Calculated properties

Calculations on a Mg2C3(100) slab (No. 12) (14.0 Å slab) with HSE06 yield a calculated lowest direct bandgap of 1.937 eV.